Simulation summary

Compound & Space group & Case & Functional & Remark & Result \\
\hline
diamond cubic Si & - & complex of germanium on a lattice site and fluorine at an interstitial site, total spin moment of 1 μB in the 0 charge state and 0 μB in the -1 charge state, with a metastable structure in the -1 charge state & HSE06 hybrid DFT & one charge is never the lowest (negative U); it has rearranged away from the named sites; the pair isn't bound at some charges; one charge would lose its carrier to a band & total mass-weighted distortion ΔQ (0/-1) 2.44 amu^½ Å; maximum ionic displacement between the 0 and -1 charge states 0.27 angstrom \\
monoclinic Ga$_2$O$_3$ & - & phosphorus-on-oxygen substitution, 4-fold Ga-coordinated O site, mean distance 2.01 Å, total magnetic moment 0 μB for q = +5 and 1 μB for q = +4 & r2SCAN meta-GGA & it has rearranged away from the named sites; the same atoms are lower as another defect; one charge is never the lowest (negative U); an unsure charge correction & total mass-weighted distortion ΔQ (+5/+4) 4.12 amu^½ Å; maximum ionic displacement between the +5 and +4 charge states 0.40 angstrom \\
wurtzite AlN & - & complex of a magnesium-on-aluminum substitution and hydrogen at an interstitial site, M$_{tot}$ = 1 μ_B at q = +1, M$_{tot}$ = 0 μ_B at q = 0 & r2SCAN meta-GGA & one charge would lose its carrier to a band & total mass-weighted distortion ΔQ (+1/0) 0.59 amu^½ Å; maximum ionic displacement between the +1 and 0 charge states 0.06 angstrom \\
bixbyite In2O3 & Ia-3 & Ga on In's site next to a vacancy of In, on the In site with 6 O neighbours at a mean 2.19 Å and the In site with 6 O neighbours at a mean 2.19 Å, net spin 1 μB at charge -2 and 0 μB at charge -3, in a metastable form at charge -3 & HISS & one charge is never the lowest (negative U) & total mass-weighted distortion ΔQ (-2/-3) 3.77 amu^½ Å; maximum ionic displacement between the -2 and -3 charge states 0.24 angstrom \\
fluorite CeO$_2$ & - & vacancy on the oxygen sublattice, M$_{tot}$ = 1 μ_B at q = +1, M$_{tot}$ = 2 μ_B at q = 0 & DD-r2SCAN & - & total mass-weighted distortion ΔQ (+1/0) 1.12 amu^½ Å; maximum ionic displacement between the +1 and 0 charge states 0.10 angstrom \\
cubic C & Fd$\bar{3}$m & boron–vacancy pair, M$_{tot}$ = 2 μ_B at q = -1, M$_{tot}$ = 1 μ_B at q = -2 & r2SCAN meta-GGA & the pair isn't bound at some charges & total mass-weighted distortion ΔQ (-1/-2) 0.57 amu^½ Å; maximum ionic displacement between the -1 and -2 charge states 0.11 angstrom \\
monoclinic HfO2 & P21/c & C on O's site next to a vacancy of O, on the O site with 4 Hf neighbours at a mean 2.20 Å and the O site with 3 Hf neighbours at a mean 2.08 Å, net spin 1 μB at charge +1 and 0 μB at charge 0 & HSE06 hybrid DFT & one charge is never the lowest (negative U) & total mass-weighted distortion ΔQ (+1/0) 3.02 amu^½ Å; maximum ionic displacement between the +1 and 0 charge states 0.12 angstrom \\
nitrogen vacancy near the interface of (0001)-oriented GaN with HfO$_2$ & - & 3.5 Å into GaN from interface 2, N-face GaN (000$\bar{1}$) / HfO$_2$, 4-fold Ga coordination & HSE06 hybrid DFT & one site in one model; this method missed its lab check; includes rebonding & mass-weighted distortion ΔQ (+1/-1) 11.3 amu^½ Å \\